First-principles data

Compound  System  Theory  Remark  ε$_∞$ (mean)
ZrO$_2$ in the tetragonal P42/nmc structure with Li replacing 6.25% of the cations, charge-balanced by vacancies on 4.69% of the O sites  cell and ions relaxed to zero stress, single Zr$_{30}$Li$_2$O$_{61}$ SQS cell  r2SCAN+rVV10  not checked against measurements  4.91
Y,Ti-codoped polar orthorhombic (Pca2_1) Hf$_{0.5}$Zr$_{0.5}$O$_2$ with Y on 6.25% and Ti on 3.12% of the cation sites and compensating vacancies on 1.56% of the O sites  cell and ions relaxed to zero stress, single Zr$_{15}$Hf$_{14}$Y$_2$TiO$_{63}$ SQS cell  DFT (PBEsol)  not checked against measurements  5.30
polar orthorhombic (Pca21) HfO$_2$ with Cr on 6.25% of the cation sites and compensating vacancies on 1.56% of the O sites  cell and ions relaxed to zero stress, single Hf$_{30}$Cr$_2$O$_{63}$ SQS cell  DFT (PBEsol)  not checked against measurements  5.23
monoclinic P21/c Hf$_{0.5}$Zr$_{0.5}$O$_2$ with 12.5% cation-site Y doping and 3.12% of O sites vacant for charge compensation  cell and ions relaxed to zero stress, single Hf$_{14}$Zr$_{14}$Y$_4$O$_{62}$ SQS cell  DFT (PBEsol)  not checked against measurements  4.96
ZrO$_2$ in the tetragonal P42/nmc structure with Al replacing 6.25% of the cations, charge-balanced by vacancies on 1.56% of the O sites  epitaxial constraint: polar phase (001), biaxial strain -3%, orientation of lowest energy for this phase, 1 SQS, Zr$_{30}$Al$_2$O$_{63}$  DFT (PBEsol)  not checked against measurements  5.41
polar orthorhombic (Pca21) Hf0.5Zr0.5O2 with Ti on 12.5% of the cation sites  stress-free, one quasi-random Hf14Zr14Ti4O64 cell  DFT-LDA  not checked against measurements  5.63
Hf$_{0.5}$Zr$_{0.5}$O$_2$, tetragonal, S.G. P42/nmc, 3.12% of cation sites occupied by C  cell and ions relaxed to zero stress, single Zr$_{16}$Hf$_{15}$CO$_{64}$ SQS cell  DFT (PBEsol)  not checked against measurements; the tetragonal cell is distorted, and is tetragonal only on average  5.25
tetragonal P42/nmc ZrO$_2$ with In and Nb substituting 3.12% and 3.12% of the cations, respectively  cell and ions relaxed to zero stress, single Zr$_{30}$InNbO$_{64}$ SQS cell  r2SCAN meta-GGA  not checked against measurements  5.09
Hf$_{0.5}$Zr$_{0.5}$O$_2$ in the tetragonal P42/nmc structure with Sc replacing 6.25% of the cations, charge-balanced by vacancies on 1.56% of the O sites  epitaxial constraint: polar phase (001), biaxial strain -1%, orientation of lowest energy for this phase, 1 SQS, Hf$_{15}$Zr$_{15}$Sc$_2$O$_{63}$  DFT (PBEsol)  not checked against measurements  5.34
HfO$_2$ in the tetragonal P42/nmc structure with Sc replacing 12.5% of the cations, charge-balanced by vacancies on 3.12% of the O sites  epitaxial constraint: polar phase (111), biaxial strain +2%, orientation of lowest energy for this phase, 1 SQS, Hf$_{28}$Sc$_4$O$_{62}$  DFT (PBEsol)  not checked against measurements; the tetragonal cell is distorted, and is tetragonal only on average  5.04
m-HfO$_2$ (space group P21/c) with substitutional La at 6.25% and Y at 6.25% of cation sites plus charge-compensating vacancies at 3.12% of O sites  cell and ions relaxed to zero stress, single Hf$_{28}$La$_2$Y$_2$O$_{62}$ SQS cell  r2SCAN meta-GGA  not checked against measurements  4.48
oxygen-deficient monoclinic HfO$_2$ (P21/c) with Al at a cation fraction of 6.25%, compensating vacancies at 1.56% of the oxygen positions and plane-by-plane dopant filling of contiguous cation planes normal to the polar cell's b axis  unstrained Hf$_{30}$Al$_2$O$_{63}$ supercell  DFT (PBEsol)  not checked against measurements  4.83